According to DFT (r2SCAN), triclinic LiAgIn4Se6I2 [P1] (remark: doubtful: it includes the strain energy of another functional's geometry) has an alloy formation enthalpy from the Cm parent compounds AgIn2Se3I and LiIn2Se3I of -0.134 meV per atom.